Simulation summary

[HSE] Mo2O4(P2O7) (Pnma), O vacancy, site 4c at 0.05 0.25 0.08 (remark: further charges may be stable): (+/0) charge transition level below the CBM = 1.11 eV
[HSE] Sr3BN3 (P4/mmm, tetragonal), missing B atom (VB): (2−/3−) charge transition level below the CBM = 0.04 eV
[r2SCAN with HSE06 band edges] yttrium orthovanadate (Cmcm, orthorhombic), substitutional Co on the Y site (Co_Y): (−/2−) charge transition level below the CBM = 0.22 eV
[r2SCAN with HSE06 band edges] Cd5OS4 (I-4m2), O vacancy (remark: further charges may be stable): (2+/0) charge transition level below the CBM = 0.26 eV
[r2SCAN with HSE06 band edges] ilmenite-type lithium niobate, substitutional Ho on the Li site (HoLi) (remark: further charges may be stable; 4f levels left out): (2+/0) charge transition level below the CBM = 0.97 eV
[DD-RSH-CAM] VK3O3S (P21/m, monoclinic), missing vanadium atom (Va_V) (remark: further charges may be stable): (+/0) charge transition level below the CBM = 2.69 eV
[r2SCAN with HSE06 band edges] t-zirconia, substitutional Nb on the Zr site (NbZr): (+/0) charge transition level below the CBM = 1.47 eV, (0/−) charge transition level below the CBM = 1.04 eV
[DD-RSH-CAM] α-alumina, substitutional Cr on the Al site (CrAl) (remark: further charges may be stable; this method failed its lab check on such levels): (−/2−) charge transition level below the CBM = 0.60 eV
[r2SCAN with HSE06 band edges] ε-bismuth oxide (Pccn, orthorhombic), substitutional S on the O site (SO), on the 8e position, fractional coordinates 0.13, 0.06, 0.83: (0/2−) charge transition level below the CBM = 0.06 eV
[r2SCAN with HSE06 band edges] zircon-type terbium phosphate, Tb self-interstitial (Tb_i) (remark: 4f levels left out): (−/3−) charge transition level below the CBM = 1.86 eV
[r2SCAN with HSE06 band edges] corundum-type Nb2Mg4O9, substitutional F on the O site (FO), 6f position, fractional coordinates 0.29, 0, 0.25 (remark: further charges may be stable): (+/0) charge transition level below the CBM = 0.84 eV
[r2SCAN+rVV10 with HSE06 band edges] C9H7NO4Zn (C2/c, monoclinic), substitutional F on the O site (FO), site (0.06, 0.1, 0.57), multiplicity 8, Wyckoff letter f: (0/−) charge transition level below the CBM = 0.25 eV
[r2SCAN+rVV10 with HSE06 band edges] SrCaSe2 (strontium calcium selenide) (P4/nmm, tetragonal), Sr self-interstitial (Sr_i) (remark: further charges may be stable): (2+/+) charge transition level below the CBM = 0.10 eV
[r2SCAN with HSE06 band edges] Ba2GaNbO6 (barium gallium niobium oxide) (Fm-3m, cubic), substitutional La on the Ba site (LaBa) (remark: further charges may be stable): (+/0) charge transition level below the CBM = 0.63 eV
[r2SCAN with HSE06 band edges] LaPdSbO6 (P312), Pd on La's site: (2−/3−) charge transition level below the CBM = 0.31 eV
[r2SCAN with HSE06 band edges] indium titanate (Pnma, orthorhombic), In self-interstitial (In_i) (remark: further charges may be stable): (3+/+) charge transition level below the CBM = 0.17 eV
[r2SCAN with HSE06 band edges] Sr4Nb2O9 (strontium niobium oxide) (P63/m, hexagonal), substitutional F on the O site (FO), 6h position, fractional coordinates 0.45, 0.04, 0.25: (+/0) charge transition level below the CBM = 1.02 eV, (0/−) charge transition level below the CBM = 0.63 eV
[DD-RSH-CAM] Ba3W2O9 (barium tungsten oxide) (R-3c, rhombohedral), substitutional vanadium on the W site (remark: further charges may be stable): (−/2−) charge transition level below the CBM = 2.07 eV
[r2SCAN with HSE06 band edges] DyNbO4 (I41/a), F on O's site (remark: further charges may be stable; 4f levels left out): (+/0) charge transition level below the CBM = 1.16 eV
[DD-RSH-CAM] Ba2VN3 (barium vanadium nitride) (Cmce, orthorhombic), substitutional S on the N site (S_N), site (0, 0.1, 0.37), multiplicity 8, Wyckoff letter f (remark: further charges may be stable): (+/0) charge transition level below the CBM = 1.07 eV
[r2SCAN with HSE06 band edges] Hf3O3N2 (Cm, monoclinic), substitutional S on the N site (SN), 2a (0.82, 0, 0.06): (2−/3−) charge transition level below the CBM = 0.08 eV
[r2SCAN with HSE06 band edges] Ra2In2O5 (radium indium oxide) (Ima2, orthorhombic), substitutional vanadium on the In site, 4b (0.25, 0.56, 0.02) (remark: further charges may be stable): (2+/+) charge transition level below the CBM = 0.22 eV
[r2SCAN with HSE06 band edges] PbAs2O6 (P-31m), interstitial Pb (remark: further charges may be stable): (+/0) charge transition level below the CBM = 0.68 eV
[DD-RSH-CAM] Ti3O3N2 (Cm, monoclinic), interstitial H (H_i): (+/0) charge transition level below the CBM = 0.47 eV